rock-salt InN(210) surface
functional: r2SCAN+rVV10
surface formation energy: 1.63 J m-2

CaAlSi [P63/mmc], (0001) surface
functional: r2SCAN
surface formation energy: 0.90 J m-2

rhombohedral ZnAl2Rh2O7(10-11) surface [No. 160]
functional: r2SCAN
remark: may be polar
surface formation energy: 1.80 J m-2

cubic WTc2Ga(111) surface [No. 225]
functional: r2SCAN+rVV10
surface formation energy: 3.33 J m-2

ScOF [Fddd], (210) surface
functional: r2SCAN
surface formation energy: 0.82 J m-2

tetragonal ordered Mg1.5Hg0.5Pd(001) surface [No. 123], alternate slab termination
functional: r2SCAN
surface formation energy: 0.85 J m-2

tetragonal SrRe2P2(001) surface [No. 139], alternate slab termination
functional: r2SCAN
surface formation energy: 1.01 J m-2

Cu2CdI4 [C2/m], (001) surface
functional: optB86b-vdW
surface formation energy: 0.14 J m-2